DFT results

The reaction O-H* + ZrCp(NMe2)3 → O-Zr(C5H5)(NMe2)2* + HNMe2 (ZrCp(NMe2)3 = (cyclopentadienyl)tris(dimethylamido)zirconium) at a full inhibitor layer of (dimethylamino)trimethylsilane (bound by SiMe3(NMe2) + H* → SiC3H9* + C2H7N; 2.5 per nm²) on amorphous HfO$_{2}$ surface bearing 6.7 OH groups per nm² (in-plane cell area 1.19 nm², pressure of the gas 10 Pa) was studied in transition-state theory on HSE06-D3(BJ)//r2SCAN+rVV10 (remark: not checked against measurements; a surface atom is drawn up, over an unknown barrier; an unconfirmed saddle; one patch of a glass that a learned potential made; other bonds change too; with estimated vibrations), where its log10 of the net rate per site in s⁻¹, ignoring competing reactions (150 °C) equals -21.6, its log10 of the net rate per site in s⁻¹, ignoring competing reactions (250 °C) equals -18.5 and its log10 of the net rate per site in s⁻¹, ignoring competing reactions (350 °C) equals -16.4.
Within transition-state theory on r2SCAN+rVV10, the reaction Ru(dmpd)2 → Ru(dmpd)* + dmpd* (Ru(dmpd)2 = bis(2,4-dimethylpentadienyl)ruthenium) at a full inhibitor layer of butanethiol (bound by BuSH → C4H9S* + ½ H2; 6.1 per nm²), less one molecule per cell, on bare (111) face of copper (in-plane cell area 1.48 nm², pressure of the gas 10 Pa) (remark: not checked against measurements; a surface atom is drawn up, over an unknown barrier; from a constrained structure, not a true saddle; its electronic state is in doubt; the final products' energy is unknown; with estimated vibrations) is found to have a log10 of the net rate per site in s⁻¹, ignoring competing reactions (150 °C) of -56.9, a log10 of the net rate per site in s⁻¹, ignoring competing reactions (250 °C) of -46.2 and a log10 of the net rate per site in s⁻¹, ignoring competing reactions (350 °C) of -38.8.
Within transition-state theory on optB88-vdW//r2SCAN+rVV10, the reaction Mn(iPr-amd)2 → Mn(iPr-amd)* + iPr-amd* (Mn(iPr-amd)2 = bis(N,N'-diisopropylacetamidinato)manganese) at a full inhibitor layer of aniline (bound by aniline → C6H6N* + ½ H2; 4.5 per nm²) on clean TiN(100) surface (in-plane cell area 1.78 nm², pressure of the gas 10 Pa) (remark: not checked against measurements; a structure isn't fully relaxed; a surface atom is drawn up, over an unknown barrier; from a constrained structure, not a true saddle; the final products' energy is unknown; with estimated vibrations) is found to have a log10 of the net rate per site in s⁻¹, ignoring competing reactions (150 °C) of -82.4, a log10 of the net rate per site in s⁻¹, ignoring competing reactions (250 °C) of -67.6 and a log10 of the net rate per site in s⁻¹, ignoring competing reactions (350 °C) of -57.5.
The reaction [C6H5FN]* + Ru(tmm)(CO)3 → [C6H5FN]Ru(tmm)(CO)2* + CO (Ru(tmm)(CO)3 = tricarbonyl(trimethylenemethane)ruthenium) at a full inhibitor layer of FC6H4NH2 (bound by FC6H4NH2 → C6H5NF* + ½ H2; 2.5 per nm²) on bare (0001) face of ruthenium (in-plane cell area 1.57 nm², pressure of the gas 10 Pa) was studied in transition-state theory on optB88-vdW//r2SCAN+rVV10 (remark: not checked against measurements; an unconfirmed saddle; with estimated vibrations), where its log10 of the net rate per site in s⁻¹, ignoring competing reactions (150 °C) equals -9.3, its log10 of the net rate per site in s⁻¹, ignoring competing reactions (250 °C) equals -7.8 and its log10 of the net rate per site in s⁻¹, ignoring competing reactions (350 °C) equals -6.7.